rev-vdW-DF2 predicts that cleavage of chlorine from surface-bound SiClF$_2$, with SiF$_2$ and Cl both staying adsorbed, on tetragonal MoSi$_2$(112) terminated by silicon (remark: the saddle has no imaginary mode on a rigid slab) has a Si-Cl bond length in the transition state (breaking bond) of 2.44 Å, a transition-state net Bader charge of the adsorbate of -0.57 e and a ZPE correction to the forward barrier of -0.02 eV. rev-vdW-DF2 predicts that the reaction SiCl3F* → SiCl2F* + Cl* on Si-terminated NbSi2(10-12) has a Si-Cl bond length in the transition state (breaking bond) of 2.17 Å, an absolute value of the transition-state imaginary frequency, frozen slab of 80 cm⁻¹, a transition-state net Bader charge of the adsorbate of -0.28 e and a ZPE correction to the forward barrier of -0.03 eV.